DFT results

* rhombohedral sodium hexafluoroarsenate (R3̄): r²SCAN density 3.20 g/cc, energy relative to competing phases -187 meV atom⁻¹
* ScSCNCl₂ (P1̄): r²SCAN+D4 density 2.08 g/cc, energy relative to competing phases 133 meV atom⁻¹